Simulation summary

* Mg at the Σ11 (332) symmetric tilt boundary about [1-10] in fcc Al, solute coverage of 0.89 nm⁻²: RPBE (remark: the same calculation in r2SCAN missed its lab check) ΔE_seg of the lowest-energy segregation site vs. the most stable bulk Al site (negative = favourable) -0.23 eV